Simulation summary

r2SCAN+D3(BJ)+SOC run on rhombohedral HfZrSnS6 (space group R3, rhombohedral), isolated sheet, layer count 2 finished: electron affinity (EA) = 5.9 eV
r2SCAN run on (110)-oriented tetragonal RhNi3Al4 surface (space group P4/mmm, tetragonal), d_slab = 6.1 Å finished: density of states within about 0.2 eV of the Fermi energy = 0.523 states/eV per atom
r2SCAN-L run on ZrSnS2Se2 (space group C2/m), sheet, 1 layer finished: electron affinity (EA) = 6.0 eV
r2SCAN run on hexagonal PdPtSn (space group P-62m, hexagonal), Ni_{Pt} center, 1 out of 9 finished: cell length a = 7.266 Å, cell length c = 3.381 Å, average distance from the impurity site to the 12 nearest atoms = 2.893 Å, atomic volume change ΔΩ/Ω0 = -1.095 %